r2SCAN gives a substitutional antimony impurity at the zinc site (Sb_{Zn}) in wurtzite ZnO (P6₃mc) (total magnetization (μB): 0 for q = +3, 1 for q = +2, metastable minimum for q = +2) (remark: one charge is never the lowest (negative U)) a mass-weighted displacement ΔQ between the charge states (+3/+2) of 1.63 amu^½ Å and a largest displacement of an atom between the charge states (+3/+2) of 0.15 Å. HSE06 predicts that a substitutional mercury impurity at the aluminum site (Hg_{Al}) in alpha-Al₂O₃ (R3̄c) (net magnetization 0 μB (q = -1), 1 μB (q = -2)) has a mass-weighted displacement ΔQ between the charge states (-1/-2) of 2.22 amu^½ Å and a largest displacement of an atom between the charge states (-1/-2) of 0.13 Å. DD-r²SCAN gives a vacancy of O next to interstitial H in α-quartz SiO2 (P3221) (net spin 1 μB at charge 0 and 0 μB at charge -1, in a metastable form at charge 0) (remark: one charge is never the lowest (negative U)) a mass-weighted displacement ΔQ between the charge states (0/-1) of 8.59 amu^½ Å and a largest displacement of an atom between the charge states (0/-1) of 1.34 Å. HISS predicts that a substitutional sulfur impurity at the oxygen site (S_{O}) in ordered Hf₀.₅Zr₀.₅O₂ (Pc) (2Hf+1Zr-coordinated O site (mean 2.11 Å), net spin polarization 0 μB in the +4 charge state and 1 μB in the +3 charge state, +4 state taken in its metastable configuration) (remark: it has rearranged away from the named sites; one charge is never the lowest (negative U)) has a mass-weighted displacement ΔQ between the charge states (+4/+3) of 3.72 amu^½ Å and a largest displacement of an atom between the charge states (+4/+3) of 0.26 Å. r2SCAN gives Ir on In's site in bixbyite In2O3 (Ia-3) (on the In site with 6 O neighbours at a mean 2.18 Å, net spin 2 μB at charge +2 and 1 μB at charge +1) a mass-weighted displacement ΔQ between the charge states (+2/+1) of 1.49 amu^½ Å and a largest displacement of an atom between the charge states (+2/+1) of 0.11 Å. HSE06 predicts that a substitutional technetium impurity at the silicon site (Tc_{Si}) in β-Si₃N₄ (P6₃/m) (net magnetization 1 μB (q = +2), 2 μB (q = +1)) has a mass-weighted displacement ΔQ between the charge states (+2/+1) of 1.50 amu^½ Å and a largest displacement of an atom between the charge states (+2/+1) of 0.11 Å. HSE06 gives the vacancy–zinc complex (V_{As}–Zn_{Ga}) in ZB GaAs (total magnetization (μB): 1 for q = +1, 0 for q = 0, metastable minimum for q = 0) (remark: one charge is never the lowest (negative U)) a mass-weighted displacement ΔQ between the charge states (+1/0) of 9.40 amu^½ Å and a largest displacement of an atom between the charge states (+1/0) of 0.85 Å. HSE06 gives technetium at a substitutional site (Tc_{Si}) in Si-I (net magnetization 1 μB (q = 0), 0 μB (q = -1)) a mass-weighted displacement ΔQ between the charge states (0/-1) of 0.64 amu^½ Å and a largest displacement of an atom between the charge states (0/-1) of 0.04 Å. HSE06 predicts that Ga_Si near the Si₃N₄/Al₀.₂₅Ga₀.₇₅N heterointerface on the polar faces (interface 1, a-Si₃N₄ on the metal face of Al₀.₂₅Ga₀.₇₅N(0001), 5.6 Å into the Si₃N₄, site coordinated by 4 N) (remark: one site in one model; includes a wider rearrangement of the stack; involves a charge at which the stack's own anions bond to each other; this method missed its lab check; includes rebonding) has a mass-weighted displacement ΔQ between the charge states (+1/0) of 15.7 amu^½ Å. r2SCAN predicts that In on C's site in C (Fd-3m) (net spin 1 μB at charge 0 and 0 μB at charge -1) has a mass-weighted displacement ΔQ between the charge states (0/-1) of 0.48 amu^½ Å and a largest displacement of an atom between the charge states (0/-1) of 0.03 Å. DD-r²SCAN predicts that the hydrogen–oxygen complex (Hᵢ–O_{N}) in wurtzite GaN (P6₃mc) (total magnetization (μB): 1 for q = +1, 0 for q = 0, metastable minimum for q = 0) (remark: one charge is never the lowest (negative U); the pair isn't bound at some charges) has a mass-weighted displacement ΔQ between the charge states (+1/0) of 2.48 amu^½ Å and a largest displacement of an atom between the charge states (+1/0) of 0.52 Å. r2SCAN predicts that a substitutional carbon impurity at the oxygen site (C_{O}) in rutile SnO₂ (net magnetization 0 μB (q = +6), 1 μB (q = +5)) (remark: it has rearranged away from the named sites; the same atoms are lower as another defect; one charge is never the lowest (negative U); an unsure charge correction) has a mass-weighted displacement ΔQ between the charge states (+6/+5) of 3.08 amu^½ Å and a largest displacement of an atom between the charge states (+6/+5) of 0.14 Å. r2SCAN predicts that the vacancy–aluminum complex (V_{Ga}–Al_{Ga}) in InGaZnO₄ (P2/m) (ordered cations, spin moment of 0 μB in the -1 charge state and 1 μB in the -2 charge state, with the -1 state in a metastable geometry) (remark: one charge is never the lowest (negative U); a lower electronic state was found; less sure for a partly filled level) has a mass-weighted displacement ΔQ between the charge states (-1/-2) of 2.46 amu^½ Å and a largest displacement of an atom between the charge states (-1/-2) of 0.16 Å. r2SCAN predicts that a substitutional mercury impurity at the germanium site (Hg_{Ge}) in rutile GeO₂ (net magnetization 0 μB (q = +2), 1 μB (q = +1)) (remark: one charge would lose its carrier to a band) has a mass-weighted displacement ΔQ between the charge states (+2/+1) of 0.92 amu^½ Å and a largest displacement of an atom between the charge states (+2/+1) of 0.09 Å. HSE06 gives a substitutional tungsten impurity at the hafnium site (W_{Hf}) in HfO₂ (Pca2₁) (net magnetization 0 μB (q = +2), 1 μB (q = +1)) a mass-weighted displacement ΔQ between the charge states (+2/+1) of 2.03 amu^½ Å and a largest displacement of an atom between the charge states (+2/+1) of 0.13 Å. HSE06 gives interstitial hydrogen (Hᵢ) in cubic Y₂O₃ (net magnetization 0 μB (q = +1), 1 μB (q = 0)) (remark: one charge is never the lowest (negative U)) a mass-weighted displacement ΔQ between the charge states (+1/0) of 2.88 amu^½ Å and a largest displacement of an atom between the charge states (+1/0) of 0.15 Å.